ordered Ba0.25Sr0.75O (Pm-3m) / TDDFT on the F centre (PBE0, in an embedded cluster) / mean F-center absorption energy (TDDFT): 3.13 eV / lowest F-center absorption energy (TDDFT): 3.13 eV / F-band splitting from TDDFT: 0.00 eV
ordered KBr0.5Cl0.5 (R-3m) / TDDFT on the F centre (PBE0, in an embedded cluster) / mean F-center absorption energy (TDDFT): 2.43 eV / lowest F-center absorption energy (TDDFT): 2.299 eV / F-band splitting from TDDFT: 0.20 eV